compound & space group & case & functional & remark & result \\
\hline
orthorhombic Pd1 Pt1 Si2 & Pmn2$_{1}$ & gold atom occupying a palladium lattice site (Au$_{Pd}$), 1 in 8 & SCAN & doubtful: it includes the strain energy of another functional's geometry & energy of substitution 1.6 eV \\
rhombohedral Au1 Ga1 S1 Te1(11$\bar{2}$0) surface & R3m & 8.5 Å film & WC & doubtful: it includes the strain energy of another functional's geometry & surface energy per unit area 0.2 J/m^2 \\